Computed values

With LDA, we obtain for YScGa2N4 in Cm, monoclinic a ΔEf of -1.23 eV atom⁻¹.